According to DFT (r2SCAN), Au2 Nb1 Pd2 (#12) has a quadrupole coupling size (Pd) of 68.0 MHz and a highest NQR line (Pd) of 20.1 MHz.
According to DFT (r2SCAN), Ir3 Zn1 (#44) has a plasma frequency of 5.62 eV, a rms Fermi velocity of 6.23 ×10⁵ m/s, a resistivity times mean free path of 10.2 ×10⁻¹⁶ Ω m², a lowest plasma frequency of 3.67 eV, a highest plasma frequency of 7.29 eV and a resistivity times mean free path along best axis of 6.37 ×10⁻¹⁶ Ω m².
According to r²SCAN shifted to the HSE06 gap, CaPdScO4 (C2/c) has a refractive index at 589 nm (at 6° from c) of 2.28, a refractive index at 589 nm (along b) of 2.37 and a refractive index at 589 nm (nearly perpendicular to the bc plane) of 3.58.
According to r²SCAN+rVV10, Ba1 Sb2 Te4 (#43) has a quadrupole coupling size (Sb) of 149 MHz and a highest NQR line (Sb) of 42.8 MHz.
According to DFT (r2SCAN), Cu2 Mg2 Sn2 Sr1 (#166) has a shear modulus of 36.3 GPa, a Young's modulus of 85.4 GPa, a Poisson ratio of 0.18, a density of 5.29 g/cm³, a hydrostatic bulk modulus of 43.2 GPa and a universal anisotropy index of 1.0.
According to r²SCAN+rVV10 shifted to the HSE06 gap, C<sub>26</sub>H<sub>24</sub>Cl<sub>6</sub>Ga<sub>2</sub>P<sub>2</sub> (#2) has a refractive index at 589 nm (at 30° from a) of 1.74, a refractive index at 589 nm (at 49° from b) of 1.82 and a refractive index at 589 nm (at 45° from b) of 1.93.
At the DFT (r2SCAN) level, N11 P6 Rb3 (#213) shows a mean electron effective mass of 0.64 electron masses.
At the r²SCAN+rVV10 level, Br5 Hg1 Rb1 Sr1 (#15) shows a volume of 37.8 Å³ per atom.
According to r²SCAN+rVV10, Br6 Pa1 Sr1 (#15) has a calculated band gap of 1.25 eV.
According to DFT (r2SCAN), LaTiP2 (R-3m) has a mean Bader basin volume (La) of 21.1 Å³, a mean Bader basin volume (Ti) of 10.5 Å³ and a mean Bader basin volume (P) of 25.6 Å³.
At the DFT (r2SCAN) level, Co1 Ir1 Pt1 Rh1 (#99) shows an electrons per atom (filled shells, Pt 5d) of 8.9 and a band centre from the Fermi level (filled shells, Pt 5d) of -3.79 eV.
At the DFT (r2SCAN) level, Cu1 La1 Zr2 (#99) shows a reflectance (450 nm) of 58 %, a reflectance (550 nm) of 60 %, a reflectance (633 nm) of 63 % and a reflectance (650 nm) of 63 %.